DFT results

r2SCAN meta-GGA predicts that the (100) surface of Cu2GdGe2 (I4/mmm) (4.0-Å-thick slab) (remark: doubtful: it includes the strain energy of another functional's geometry) has a specific surface energy of 1.42 J/m².

DFT (PBEsol) gives the (110) surface of Ca3MgAg2 (P4/mmm) (10.3 Å film) a specific surface energy of 0.63 J/m².

PET-MAD-S 1.6 (machine-learned potential) predicts that the (10-10) surface of Au2YMg (P6_3/mmc) (8.0-Å-thick slab) has a specific surface energy of 1.41 J/m².

rev-vdW-DF2 predicts that the (100) surface of InZn2LaMg (I-4m2) (8.8-Å-thick slab) (remark: doubtful: it includes the strain energy of another functional's geometry) has a specific surface energy of 1.12 J/m².

WC gives the (110) surface of CoRuSc2 (Fm-3m) (6.6-Å-thick slab) (remark: doubtful: it includes the strain energy of another functional's geometry) a specific surface energy of 2.12 J/m².

PET-OMAD-S (machine-learned potential) gives the (001) surface of ZnSnO2 (P-1) (22.2-Å-thick slab) a specific surface energy of 0.31 J/m².

HISS predicts that the (010) surface of LaCu2F6 (C2/m) (6.1 Å film) (remark: doubtful: it includes the strain energy of another functional's geometry) has a specific surface energy of 0.29 J/m².

HSE06 hybrid DFT predicts that the (100) surface of CdMg2S2Se (Cmc2_1) (6.2-Å-thick slab) has a specific surface energy of 0.57 J/m².

PET-MAD-S 1.6 (machine-learned potential) predicts that the (10-10) surface of ZnMo2 (P-3m1) (15.3-Å-thick slab) has a specific surface energy of 3.13 J/m².

optB88-vdW predicts that the (110) surface of InZnAuSc (F-43m) (4.7-Å-thick slab) (remark: doubtful: it includes the strain energy of another functional's geometry) has a specific surface energy of 0.94 J/m².

DFT (PBEsol) predicts that the (311) surface of Fe3Ge (Pm-3m) (4.3-Å-thick slab) (remark: doubtful: the cells may differ in a second way, such as a distortion that only some of them made, so their differences needn't come from the stated change) has a specific surface energy of 2.12 J/m².

MS0 gives the (11-20) surface of NaLi2LaP2 (P-3m1) (6.4 Å film) (remark: doubtful: it includes the strain energy of another functional's geometry) a specific surface energy of 0.97 J/m².

DFT (PBEsol) gives the (100) surface of HfNb4N5 (I4/m) (10.5 Å film) a specific surface energy of 1.95 J/m².

r2SCAN meta-GGA predicts that the (110) surface of Ir8Fe (I4/mmm) (11.4-Å-thick slab) has a specific surface energy of 3.03 J/m².

PET-OMat-S (machine-learned potential) predicts that the (100) surface of AuLaN (P4/nmm) (7.3-Å-thick slab) has a specific surface energy of 1.01 J/m².

DFT-LDA predicts that the (100) surface of ordered Ni2Ge0.5Si0.5 (Pmn2_1) (3.7-Å-thick slab) (remark: doubtful: it includes the strain energy of another functional's geometry) has a specific surface energy of 2.39 J/m².

r2SCAN meta-GGA gives the (11-20) surface of SrTiF6 (R-3m) (10.7 Å film) a specific surface energy of 0.21 J/m².

r2SCAN+SOC gives the (110) surface of CuRhYLa (F-43m) (4.9-Å-thick slab) a specific surface energy of 0.78 J/m².

r2SCAN meta-GGA predicts that the (001) surface of UTcC2 (Pnma) (11.0 Å film) has a specific surface energy of 2.71 J/m².

MACE-MPA-0 (machine-learned potential) gives the (010) surface of MgCd2SSe2 (Cmc21) (10.9 Å film) a specific surface energy of 0.32 J/m².

r2SCAN meta-GGA gives the (110) surface of In2TaTi3 (P4/mmm) (4.6-Å-thick slab) a specific surface energy of 1.73 J/m².

r2SCAN+D3(BJ) predicts that the (100) surface of MgCa2AsSb (Cmc2_1) (8.8-Å-thick slab) has a specific surface energy of 1.06 J/m².

DFT (PBEsol) predicts that the (101) surface of In4AgRh5 (P4/mmm) (9.4-Å-thick slab) has a specific surface energy of 2.04 J/m².

HSE12 gives the (001) surface of perovskite ScYO3 (8.1-Å-thick slab) (remark: doubtful: it includes the strain energy of another functional's geometry) a specific surface energy of 1.49 J/m².

r2SCAN meta-GGA gives the (11-20) surface of MgS2 (R-3m) (9.8 Å film) a specific surface energy of 0.68 J/m².

DFT (PBEsol) gives the (10-10) surface of WTaGe (P-62m) (6.1-Å-thick slab) a specific surface energy of 2.62 J/m².

DFT-LDA gives the (001) surface of MgNaRbO2 (C2/c) (9.3-Å-thick slab) (remark: doubtful: it includes the strain energy of another functional's geometry) a specific surface energy of 0.88 J/m².

PET-OMat-S (machine-learned potential) gives the (001) surface of Ir8Al (I4/mmm) (3.8 Å film) a specific surface energy of 2.62 J/m².

HSE06 hybrid DFT predicts that the (110) surface of CrV3 (P4/mmm) (6.2-Å-thick slab) (remark: doubtful: it includes the strain energy of another functional's geometry) has a specific surface energy of 3.01 J/m².

r2SCAN meta-GGA predicts that the (010) surface of ScLaC (Pmmn) (9.2-Å-thick slab) has a specific surface energy of 0.91 J/m².

DFT-LDA predicts that the (100) surface of In3Zr2Sc (Cmmm) (13.2-Å-thick slab) (remark: doubtful: it includes the strain energy of another functional's geometry) has a specific surface energy of 1.42 J/m².

r2SCAN+rVV10 gives the (001) surface of Ni5Pt6P (Immm) (11.5-Å-thick slab) (remark: doubtful: it includes the strain energy of another functional's geometry) a specific surface energy of 2.45 J/m².